tetragonal CoNi$_{5}$Ti [I4mm]; EAM (force field); polycrystalline shear modulus in the Voigt-Reuss-Hill approximation: 56.73 GPa; VRH-averaged elastic modulus E: 150.2 GPa; elastic tensor component C$_{11}$: 225.1 GPa; elastic tensor component C$_{12}$: 71.87 GPa; elastic tensor component C$_{13}$: 129.7 GPa; elastic tensor component C$_{33}$: 169.3 GPa
anti-ThCr2Si2-type Gd$_{2}$BiO$_{2}$, +3% [100]/[001] shear strain; PBEsol; N(E) within ~0.2 eV of E$_{F}$: 0.140 states/eV per atom; electron spin polarization in an energy window around E$_{F}$: -10.76 %; largest local magnetic moment (spin contribution): 6.829 μ_B; strain energy: 1.470 meV per atom; tangential stress: 0.777 GPa
trigonal TiSnTaS$_{6}$ [P3m1]; SCAN+rVV10; N(E) within ~0.2 eV of E$_{F}$: 0.294 states/eV per atom
rhombohedral CrCoF$_{6}$ [R$\bar{3}$]; PBEsol; volume: 12 Å^3/atom